DFT results

Task: estimate the r2SCAN result for Ga-doped cubic ZnS (F-43m) with 3.12% of the Zn sites substituted (8.0×10²⁰ cm⁻³) (periodic array of neutral dopants, at the undoped r2SCAN lattice, site symmetry -43m) (remark: not checked against measurements).
Answer: mean nearest-neighbor distance of Ga 2.456 Å, displacement of Ga from the lattice site 0.00 Å, magnetic moment per dopant 0.93 μB and mean nearest-neighbor distance of the replaced atom in the undoped host 2.334 Å